Computed values

Formula; Symmetry; Case; Method; Remark; Defect formation energy [eV]
WTiC2; P-6m2; neutral Ti self-interstitial (Ti_i), pure-element reservoirs, 32-atom supercell; PET-OMat-S (machine-learned potential); -; 1.86
TaW2MoN4; P3m1; neutral W-on-Mo antisite, 32-atom cell, from the pure elements; r²SCAN+SOC; doubtful: it includes the strain energy of another functional's geometry; 0.28